[r2SCAN with a full core hole] low-density a-InGaZnO4 model with ρ = 4.75 g·cm⁻³, O atom (of a hydroxyl; neighbours Zn at 2.05 Å (which has 5 O), In at 2.21 Å (5 O), In at 2.37 Å (6 O); H at 0.981 Å; 0.98 Å from the defect) at interstitial H (charge +1; as a hydroxyl; nearest metals In at 2.6 Å, In at 2.6 Å, Zn at 2.8 Å, In at 2.8 Å and Zn at 3.0 Å), broadened by 1 eV, energy scale aligned to the experimental peak of ZnO (remark: not checked against measurements; a learned potential made the glass): absolute height of the 1st of 3 peaks in the oxygen K-edge absorption spectrum = 1.20 Mb, X-ray absorption cross-section σ at the 2nd of 3 O K-edge peaks = 1.08 Mb, O K-edge XANES peak cross-section (peak 3 of 3) = 0.39 Mb